{"formula": "Bi2Te2Se", "sg": "P21/m, no. 11", "xc": "HSE06", "lattice constant a [Å]": 6.425, "lattice constant b [Å]": 4.358, "lattice constant c [Å]": 12.24, "density [g/cm³]": 7.416, "mean distance to the nearest neighbour [Å]": 2.887, "β of the conventional cell [°]": 100.8, "measured": "Bi2Te2Se (kawazulite, R-3m): density 8.08 g/cm³ (calculated from X-ray cell)"}
{"formula": "Pd3AgCu4In4 intermetallic", "sg": "P3m1, no. 156", "xc": "r2SCAN", "lattice constant a [Å]": 4.452, "lattice constant c [Å]": 11.20, "density [g/cm³]": 9.851, "mean distance to the nearest neighbour [Å]": 2.665, "mean distance from Cu to its 14 nearest neighbours [Å]": 2.903}
{"formula": "rubidium lithium chloride RbLiCl2", "sg": "P4/nmm, no. 129", "case": "Br incorporated on the Cl sublattice (4-fold site), 6.25% Br", "xc": "HSE06", "lattice constant a [Å]": 4.814, "lattice constant c [Å]": 9.281, "mean distance from the doped site to its 4 nearest neighbours [Å]": 2.632, "change in volume per atom [%]": 1.412}
{"formula": "Mg6Ag5Sn", "sg": "Immm", "case": "In substituting for Sn, 1 in 4", "xc": "r2SCAN", "remark": "doubtful: the k-mesh, or the interpolation on it, may be too coarse", "lattice constant a [Å]": 4.674, "lattice constant b [Å]": 6.828, "lattice constant c [Å]": 14.12}
{"formula": "magnesium zinc indium oxide MgZnIn4O8", "sg": "R3m, no. 160", "xc": "HSE06", "lattice constant a [Å]": 6.338, "lattice constant c [Å]": 15.19}
{"formula": "MnAu3Cu4 intermetallic", "sg": "Pmma, no. 51", "case": "Fe incorporated on the Mn sublattice, 1 in 4", "xc": "r2SCAN", "lattice constant a [Å]": 8.864, "lattice constant b [Å]": 5.582, "lattice constant c [Å]": 4.590, "mean distance from the doped site to its 12 nearest neighbours [Å]": 2.686, "change in volume per atom [%]": -0.468}
{"formula": "ZnSb2Te", "sg": "R3m, no. 160", "xc": "r²SCAN+D3(BJ)", "lattice constant a [Å]": 4.237, "lattice constant c [Å]": 23.96}
{"formula": "LuVNO", "sg": "P4/mmm, no. 123", "xc": "r2SCAN", "lattice constant a [Å]": 3.244, "lattice constant c [Å]": 4.461}
{"formula": "chromium hafnium carbide Cr2Hf2C3", "sg": "P-1, no. 2", "xc": "PBEsol", "lattice constant a [Å]": 3.076, "lattice constant b [Å]": 5.177, "lattice constant c [Å]": 5.546}
{"formula": "2H-barium nickelate", "sg": "P63/mmc, no. 194", "case": "Ti incorporated on the Ni sublattice, 1 in 6", "xc": "r2SCAN", "lattice constant a [Å]": 5.682, "lattice constant c [Å]": 4.806, "mean distance from the doped site to its 6 nearest neighbours [Å]": 1.957, "change in volume per atom [%]": 1.728}
{"formula": "La3Al2Sn2 intermetallic", "sg": "Immm, no. 71", "xc": "r2SCAN", "lattice constant a [Å]": 4.412, "lattice constant b [Å]": 4.697, "lattice constant c [Å]": 19.85, "density [g/cm³]": 5.716, "mean distance to the nearest neighbour [Å]": 2.941, "shortest distance between two atoms [Å]": 2.523}
{"formula": "Ga3PSb2", "sg": "P3m1, no. 156", "xc": "PBEsol", "lattice constant a [Å]": 4.170, "lattice constant c [Å]": 10.23}